With RPA@r2SCAN, we obtain for RbLi2CrO4 in I-42m (spins ferromagnetic) (remark: doubtful: it includes the strain energy of another functional's geometry) a ΔHf of -2.04 eV per atom.
Calculations on MgZr4InC2 in P-6m2 with TPSS (remark: doubtful: it includes the strain energy of another functional's geometry) yield a ΔHf of -0.68 eV per atom.
With SevenNet-0+D3(BJ) (machine-learned potential), we obtain for krypton in P6_3/mmc (uniaxial strain ε = +1% along [1-100]) a lowest Γ-point phonon frequency excluding acoustic modes (imaginary reported as negative) of 28.66 1/cm.
With r2SCAN, we obtain for Zr3Pt2NiSi3 in P3m1 (with the lattice vectors of Ti3Pt2NiSi3) an elastic modulus C13 of 201.5 GPa, an elastic modulus C33 of 403.8 GPa, an elastic modulus C44 of 93.39 GPa, a νH of 0.344, a polycrystalline P-wave velocity of 6.478 km/s and a vt (polycrystal) of 3.156 km/s.